Calculated properties

Calculations on an N atom (in C4H12HfN2; bonded to 2 C and Hf, and to Zn of the surface) of the adsorbed product of the step Hf(NMe2)3* → Hf(NMe2)2* + NMe2* (earlier: Hf(NMe2)4 dissociates at its bond to NMe2) on clean surface of InGaZnO4 in the amorphous phase (coverage 0.86 per nm²) with r2SCAN+rVV10 (remark: one small patch, and a learned potential made the glass; the product may have lower forms) yield a bonded N–C distance of 1.47 Å, a bonded N–Hf distance of 2.26 Å, a d(N–Zn_surf) of 2.02 Å and a z − z(top heavy atom of the adsorbate-free surface) of 0.8 Å.